DFT results

[TASK on r2SCAN geometries] Zr-doped MgZnO2 (Pmc2₁), 12.5% Zr_Mg, 2.6×10²¹ cm⁻³, ordered (non-random) alloy, ordered array of neutral dopants, undoped-host r2SCAN cell, site point group Cs, SOC off (remark: not checked against measurements; the host is distorted throughout the cell; another form is close in energy, and other methods may prefer it): theoretical first moment of the second-lowest in-gap impurity band, measured from the VBM = 3.46 eV, theoretical E − E_V at the bottom of the second-lowest in-gap impurity band = 2.95 eV, theoretical top of the second-lowest impurity band in the gap above the valence band edge = 3.63 eV, filling of the second-lowest dopant-induced band in the gap = 100 %, on-site Zr contribution to the second-lowest impurity band in the forbidden gap = 13 %, weight on atoms neighboring Zr of the second-lowest impurity band in the band gap = 17 %